At the r2SCAN+rVV10 level, an unsupported 8-cation-layer Hf₀.₅Zr₀.₅O₂ (100) slab cleaved from the tetragonal P42/nmc phase (indices for lattice parameters 3.6, 3.6 and 5.2 Å, cation planes alternately Hf and Zr, ε_biaxial = -1.5%, pristine surfaces) (remark: not checked against measurements; the film left that phase as it relaxed, and what it became depends on the search) shows a cation sublattice layer spacing L1–L2 (L1 at the surface, both faces averaged) of 1.216 Å, a cation sublattice layer spacing L2–L3 (L1 at the surface, both faces averaged) of 2.462 Å, a cation sublattice layer spacing L3–L4 (L1 at the surface, both faces averaged) of 1.370 Å and a cation sublattice layer spacing L4–L5 (L1 at the surface, both faces averaged) of 2.346 Å. At the r2SCAN+rVV10 level, an m-ZrO₂ (100) slab in vacuum (P21/c, 6 cation layers) (2 F in place of one O, substitution density 2 per 28 Å² on each surface) (remark: not checked against measurements) shows a cation sublattice layer spacing L1–L2 (L1 at the surface, both faces averaged) of 2.529 Å, a cation sublattice layer spacing L2–L3 (L1 at the surface, both faces averaged) of 2.765 Å and a cation sublattice layer spacing L3–L4 (L1 at the surface, both faces averaged) of 2.321 Å. At the r2SCAN+rVV10 level, an m-HfO₂ (001) slab in vacuum (P21/c, 6 cation layers) (2 F in place of one O, substitution density 2 per 26 Å² on each surface) (remark: not checked against measurements) shows a cation sublattice layer spacing L1–L2 (L1 at the surface, both faces averaged) of 2.628 Å, a cation sublattice layer spacing L2–L3 (L1 at the surface, both faces averaged) of 2.591 Å and a cation sublattice layer spacing L3–L4 (L1 at the surface, both faces averaged) of 2.591 Å. According to r2SCAN+rVV10, a (100) slab in vacuum with 6 cation layers cleaved from bulk θ-Al₂O₃ (space group C2/m) (indexed with a = 11.8 Å, b = 2.9 Å, c = 5.6 Å, slab cell relaxed in plane, per-area values normalized to the as-cut area, no adsorbates) (remark: not checked against measurements) has a cation sublattice layer spacing L1–L2 (L1 at the surface, both faces averaged) of 2.858 Å, a cation sublattice layer spacing L2–L3 (L1 at the surface, both faces averaged) of 2.879 Å and a cation sublattice layer spacing L3–L4 (L1 at the surface, both faces averaged) of 2.862 Å. At the r2SCAN+rVV10 level, a free-standing (11-20) film of 10 cation layers cut from wurtzite (P63mc) GaN (with 1 H2O taken up on each face per 29 Å² cell) (remark: not checked against measurements) shows a cation sublattice layer spacing L1–L2 (L1 at the surface, both faces averaged) of 1.493 Å, a cation sublattice layer spacing L2–L3 (L1 at the surface, both faces averaged) of 1.621 Å, a cation sublattice layer spacing L3–L4 (L1 at the surface, both faces averaged) of 1.580 Å, a cation sublattice layer spacing L4–L5 (L1 at the surface, both faces averaged) of 1.595 Å and a cation sublattice layer spacing L5–L6 (L1 at the surface, both faces averaged) of 1.588 Å.